Computed values

In3Ga3NP4As in P1, triclinic, +1.5% (010) biaxial strain, out-of-plane dimension fixed
functional: HLE16
calculated minimum vertical band gap: 0.681 eV

C18H12N4 in P-1, triclinic, under biaxial strain of -1.5% in the (001) plane
functional: r2SCAN+D3(BJ)
calculated minimum vertical band gap: 1.587 eV